Computed values

S substituting for Sc at the coincidence interface of Al3Sc(111) with O-terminated α-quartz SiO2(0001) (substituting for Sc 0.7 Å from the interface plane, one solute atom per 0.87 nm², matched at 3:4 surface cells, rotated by 30°, SiO2 strained by 1.7% and 1.7%) was studied in r2SCAN meta-GGA (remark: not checked against measurements; an idealized interface, with no sites tried inside the SiO2; the partner has distorted; a lower structure may exist; the solute relaxes over 1 Å off that site), where its impurity segregation energy with respect to a substitutional lattice site in bulk Al$_{3}$Sc (negative if bound) equals -1.65 eV.